(01-11) ZrScMgN3 surface (P3m1) | DFT-r2SCAN | E_surf 2.0 J/m²
Y2CdTi2S7 (C2/m), double counting: fixed, bands: pbesol, kelvin: 600 | PBEsol+DMFT at 600 K with a fixed double counting, paramagnetic | DMFT-calculated electronic gap of the paramagnet 0.0 eV | m*/m_band (DMFT) 1.42 | DMFT Sommerfeld coefficient Cel/T per formula unit 16.2 mJ/(mol K²) | largest persistent on-site moment along one axis in the paramagnetic DMFT solution 0.35 μ_B | largest DMFT instantaneous local moment m_inst along the spin quantisation axis 1.54 μ_B
CeMgCu4 (F-43m) | DFT-r2SCAN | net magnetization 0.0 μ_B/atom
Y4Fe3CoB4 (P-42m), double counting: fixed, bands: pbesol, kelvin: 600 | PBEsol+DMFT at 600 K with a fixed double counting, paramagnetic | DMFT-calculated electronic gap of the paramagnet 0.0 eV | m*/m_band (DMFT) 1.54 | DMFT Sommerfeld coefficient Cel/T per formula unit 59.1 mJ/(mol K²) | largest persistent on-site moment along one axis in the paramagnetic DMFT solution 0.67 μ_B | largest DMFT instantaneous local moment m_inst along the spin quantisation axis 1.86 μ_B
CdCaSe2 (P2/m) | DFT-r2SCAN | calculated minimum direct band gap 1.74 eV
NiAuSn2Bi4 (Pmn21) | r2SCAN+rVV10 | ρ 10.54 g/cm³ | energy relative to competing phases 158 meV/atom | E_coh 3.18 eV atom⁻¹ | DOS(EF) 0.42 per eV per atom
Pd4Co2P (P4/mmm), double counting: fixed, bands: pbesol, kelvin: 600 | PBEsol+DMFT at 600 K with a fixed double counting, paramagnetic | DMFT-calculated electronic gap of the paramagnet 0.0 eV | largest persistent on-site moment along one axis in the paramagnetic DMFT solution 1.89 μ_B | largest DMFT instantaneous local moment m_inst along the spin quantisation axis 2.00 μ_B
Co2Pt8Be7Ga3 (P4/mmm) | DFT-r2SCAN | ρ 13.80 g/cm³ | energy relative to competing phases 55 meV/atom | E_coh 5.12 eV atom⁻¹ | DOS(EF) 0.22 per eV per atom
Cu3Ni2Fe3 (P4/mmm) | DFT-r2SCAN (remark: the magnetic order is undecided) | net magnetization 1.3 μ_B/atom
YOsO4 (P21/c) | DFT-HSE06 | calculated minimum direct band gap 2.24 eV
VNb2N3 (P-3m1), double counting: following, bands: r2scan, kelvin: 600 | r2SCAN+DMFT at 600 K, paramagnetic | DMFT-calculated electronic gap of the paramagnet 0.0 eV | largest persistent on-site moment along one axis in the paramagnetic DMFT solution 0.77 μ_B | largest DMFT instantaneous local moment m_inst along the spin quantisation axis 1.91 μ_B
BiY2O5 (P2_1/c) | r2SCAN+rVV10 | mean atomic volume 15 Å³ per atom